Calculated properties

We ran rev-vdW-DF2 on CH3OH adsorbed at Rh(111) with 2.5 nm⁻² of pre-adsorbed Me-amd (1.57 nm² cell, Me-amd: N,N'-dimethylacetamidinate) and found that its longest intra-adsorbate C-H bond length is 1.11 Å, its r(C–O) within the adsorbate is 1.43 Å and its r(O–H) within the adsorbate is 0.99 Å.